DFT results

tetragonal NbAlSr$_2$O$_6$ (No. 123), +0.75% uniaxial strain along [100]
functional: HSE06@PBE
theoretical electronic band gap: 2.49 eV

cubic CdMg$_2$ (No. 225)
functional: vdW-DF2
lowest zone-center optical phonon frequency (negative if imaginary): 166.4 cm⁻¹